Simulation summary

- reduced-density amorphous InGaZnO4 (ρ = 5.24 g cm⁻³), O atom (neighbours Zn at 1.87 Å (which has 4 O), Zn at 1.97 Å (4 O), In at 2.06 Å (5 O); 2.54 Å from the defect) at interstitial H (charge 0; as H on metal; nearest metals Zn at 1.7 Å, In at 2.2 Å, Zn at 2.5 Å, Ga at 2.8 Å and In at 3.1 Å): LAK on r²SCAN geometries (remark: a learned potential made the glass; the structure isn't a minimum in HSE06; this form is never the stable one in HSE06) isotropic ¹⁷O hyperfine coupling -30.8 MHz, principal ¹⁷O hyperfine value (smallest in size) -13.5 MHz, principal ¹⁷O hyperfine value (middle in size) -13.9 MHz, principal ¹⁷O hyperfine value (largest in size) -64.8 MHz